HSE06 hybrid DFT run on low quartz (silica), C interstitial (C_i), lowest-energy configuration for each charge state (remark: the supercell may bias an open shell's anisotropy; not checked against measurements) finished: change in defect formation energy at -1.5% volumetric strain under hydrostatic deformation, charge state -1, Fermi level at the VBM = 18 meV, change in defect formation energy at +1.5% volumetric strain under hydrostatic deformation, charge state -1, Fermi level at the VBM = -13 meV, formation energy at -2% (001) biaxial strain relative to the unstrained crystal, charge state -1, Fermi level at the valence band maximum = 96 meV, formation energy at +2% (001) biaxial strain relative to the unstrained crystal, charge state -1, Fermi level at the valence band maximum = -70 meV, strain-induced shift in formation energy for the lowest-energy defect orientation, uniaxial stress along [100], -1% strain, q = -1, EF = E_VBM = -10 meV, strain-induced shift in formation energy for the lowest-energy defect orientation, uniaxial stress along [100], +1% strain, q = -1, EF = E_VBM = -63 meV